Calculated properties

- Sn₂SSe₃ (P-3m1), -1% uniaxial strain along [1-100]: HSE06@PBE calculated E_gap 1.1 eV